Simulation summary

HSE06+D3(BJ) run on Hf2TaS4Se2 (P-3m1), Cl substituting for S (site 2 of 2), 1 in 16 finished: density of states within about 0.4 eV of the Fermi level = 0.275 states/eV per atom
r2SCAN+D3(BJ)-ATM run on Sc8PdCu2 intermetallic (C2/m) finished: density of states within about 0.4 eV of the Fermi level = 0.840 states/eV per atom